Simulation summary

Task: estimate the DFT-HSE06 result for RhCo7 in P-6m2 (-2.4% (11-20) biaxial strain).
Answer: total magnetic moment per atom 1.81 Bohr magnetons per atom

Q: What does TM give for Cr4NiGaS8 in F-43m (remark: doubtful)?
A: The computed Eg is 0.00 eV.

Q: What does DFT-PBEsol give for CsScTe2 in Ama2?
A: The VRH shear modulus G is 3.26 GPa, the Hill Young's modulus EH is 8.51 GPa, the VRH Poisson's ratio is 0.303, the longitudinal sound speed in the polycrystalline material is 1.748 km s⁻¹ and the vt (polycrystal) is 0.930 km s⁻¹.

Q: What does rev-vdW-DF2 give for HfPtSe4 in P1 (Cm atomic arrangement with 67% mixed pairs)?
A: The mean atomic volume is 23.4 Å^3/atom.